Calculated properties

orthorhombic Co5Ru2Si (space group Pbam)
functional: DFT-r2SCAN
bulk modulus: 212 GPa

HgAl2S4 (space group I-4)
functional: r²SCAN+rVV10
bulk modulus: 46 GPa

zincospiroffite (Zn2Te3O8)
functional: DFT-r2SCAN
bulk modulus: 47 GPa

MnCo3Ge2 (space group P-3m1)
functional: DFT-r2SCAN
bulk modulus: 193 GPa

rhombohedral SmThN2 (space group R-3m)
functional: DFT-PBEsol
bulk modulus: 172 GPa

tetragonal K2SnTe5 (space group I4/mcm)
functional: r²SCAN+rVV10
bulk modulus: 21 GPa

orthorhombic silicon monoselenide (SiSe) (space group Cmcm)
functional: r²SCAN+D4
bulk modulus: 29 GPa

triclinic Sr5Mo2N7 (space group P-1)
functional: r²SCAN+rVV10
bulk modulus: 74 GPa

tetragonal MgHgSe2 (space group P-4m2)
functional: r²SCAN+rVV10
bulk modulus: 52 GPa

triclinic Zr8SnSi7 (space group P-1)
functional: DFT-r2SCAN
bulk modulus: 141 GPa

Sm3WO6Cl3 (space group P63/m)
functional: r²SCAN+rVV10
bulk modulus: 117 GPa

monoclinic Ca4Fe9O17 (space group C2)
functional: r²SCAN+rVV10
bulk modulus: 157 GPa

orthorhombic Ta3B4 (space group Immm)
functional: DFT-r2SCAN
bulk modulus: 309 GPa

trigonal Cu6ZnAl3 (space group P3m1)
functional: DFT-r2SCAN
bulk modulus: 111 GPa

orthorhombic CaRh2O4 (space group Pnma)
functional: DFT-r2SCAN
bulk modulus: 203 GPa

tetragonal PdCu4 (space group P42/m)
functional: DFT-r2SCAN
bulk modulus: 168 GPa

Co2V2O7 (space group P21/c)
functional: r²SCAN+U
bulk modulus: 109 GPa

tetragonal CdGa4As4S (space group I-4)
functional: r²SCAN+rVV10
bulk modulus: 69 GPa

Sc3Te2S2 (space group C2/m)
functional: DFT-r2SCAN
bulk modulus: 60 GPa

tetragonal In3AlP4 (space group I-42m)
functional: r²SCAN+rVV10
bulk modulus: 76 GPa

rhombohedral Sc2Ni4Ga3 (space group R-3m)
functional: DFT-r2SCAN
bulk modulus: 131 GPa

tetragonal Ca5Si2Sb (space group I4/mcm)
functional: DFT-r2SCAN
bulk modulus: 44 GPa

Rb2Sn2O3 (space group I213)
functional: r²SCAN+rVV10
bulk modulus: 28 GPa

trigonal Mg2In2S5 (space group P-3m1)
functional: r²SCAN+rVV10
bulk modulus: 43 GPa

monoclinic Cu2TiSe3 (space group C2/m)
functional: DFT-r2SCAN
bulk modulus: 55 GPa

triclinic K4MnO4 (space group P-1)
functional: DFT-r2SCAN
bulk modulus: 41 GPa

monoclinic Sn2WO5 (space group P21/c)
functional: r²SCAN+rVV10
bulk modulus: 33 GPa

hexagonal Mn5Ga3 (space group P63/mcm)
functional: DFT-r2SCAN
bulk modulus: 91 GPa

tetragonal BaGaBi2 (space group I4/mmm)
functional: r²SCAN+rVV10
bulk modulus: 32 GPa

monoclinic diphosphorus triselenide (P2Se3) (space group P21/c)
functional: r²SCAN+rVV10
bulk modulus: 19 GPa

orthorhombic Rb2CrO3 (space group Cmcm)
functional: r²SCAN+U
bulk modulus: 41 GPa

KLiTiF6 (space group P312)
functional: DFT-r2SCAN
bulk modulus: 31 GPa